Calculated properties

Cu(001)/P4mm-PbZr0.5Ti0.5O3(001)/Cu(001) junction in short circuit, 17 cation planes thick, ending in (Zr,Ti)O2, ordered alloy, fcc Cu strained to fit the film, abrupt single-domain model; RPBE on r2SCAN+rVV10 geometries (remark: the same calculation in r2SCAN+rVV10 missed its lab check; a band edge may be pinned at the Fermi level; includes any change in the interface's bonding); change in the electron barrier on polarization switching (pointing away from the electrode minus toward it) 1.02 eV
a shorted capacitor of polar (Pca21) Hf0.5Zr0.5O2 (001) between W(001) electrodes, 8 cation planes thick, ordered alloy, bcc W strained to fit the film, abrupt single-domain model, polarization counted from cubic fluorite; spin-polarized r2SCAN+rVV10 on geometries relaxed without spin (remark: the same calculation in r2SCAN+rVV10 missed its lab check; the electrode is strained by up to 5.2%; includes any change in the interface's bonding); change in the electron barrier on polarization switching (pointing away from the electrode minus toward it) -0.21 eV
shorted MIM structure with NbN(001) plates and a (001)-oriented Pca2_1 Hf0.5Zr0.5O2 insulator, 8 cation planes thick, ordered alloy, rock-salt NbN strained to fit the film, abrupt single-domain model, polarization counted from cubic fluorite; LDA on r2SCAN+rVV10 geometries (remark: the same calculation in r2SCAN+rVV10 missed its lab check; the electrode is strained by up to 6.6%; includes any change in the interface's bonding); change in the electron barrier on polarization switching (pointing away from the electrode minus toward it) 0.73 eV
a shorted capacitor of wurtzite Al0.67Sc0.33N (0001) between Hf(0001) electrodes, 8 cation planes thick, ordered alloy with zigzag chains of the rarer cation, hcp Hf strained to fit the film, single domain; PBEsol on r2SCAN+rVV10 geometries (remark: the same calculation in r2SCAN+rVV10 missed its lab check; an interface reacted; a band edge is near the Fermi level in r2SCAN+rVV10, so carriers may spill into the film; includes any change in the interface's bonding); change in the electron barrier on polarization switching (pointing away from the electrode minus toward it) -0.67 eV
wurtzite AlN(0001) capacitor with short-circuited Al(001) electrodes, 8 cation planes thick, fcc Al strained to fit the film, abrupt single-domain model; r2SCAN+rVV10 (remark: this method missed its lab check; an electrode reconstructed; includes any change in the interface's bonding); change in the electron barrier on polarization switching (pointing away from the electrode minus toward it) -0.04 eV; change in the electron barrier on polarization switching (pointing away from the electrode minus toward it, scaled to a thick film) -0.04 eV; effective screening length -0.001 Å
Pd(001)/P4mm-PbTiO3(001)/Pd(001) junction in short circuit, 16 cation planes thick, ending in TiO2 below and PbO above, fcc Pd strained to fit the film, abrupt single-domain model, at the top electrode; RPBE on r2SCAN+rVV10 geometries (remark: the same calculation in r2SCAN+rVV10 missed its lab check; carriers spilled into the film in r2SCAN+rVV10, so barriers and fields reflect a pinned band edge, not the interface; includes any change in the interface's bonding); change in the electron barrier on polarization switching (pointing away from the electrode minus toward it) 0.73 eV
polar orthorhombic ZrO2(111) thin film (space group Pca2_1) with tungsten (111) top and bottom electrodes shorted together, 6 cation planes thick, bcc W strained to fit the film, abrupt single-domain model, polarization counted from cubic fluorite; LDA on r2SCAN+rVV10 geometries (remark: the same calculation in r2SCAN+rVV10 missed its lab check; the electrode is strained by up to 7.2%; includes any change in the interface's bonding); change in the electron barrier on polarization switching (pointing away from the electrode minus toward it) -0.16 eV
a shorted capacitor of tetragonal (P4mm) PbTiO3 (001) between Pt(001) electrodes, 17 cation planes thick, ending in TiO2, fcc Pt strained to fit the film, abrupt single-domain model, with Nb in place of all the outermost cations at its top interface, at the top electrode; r2SCAN+rVV10 (remark: this method missed its lab check; includes any change in the interface's bonding); change in the electron barrier on polarization switching (pointing away from the electrode minus toward it) -0.38 eV; change in the electron barrier on polarization switching (pointing away from the electrode minus toward it, scaled to a thick film) -0.38 eV; effective screening length -0.018 Å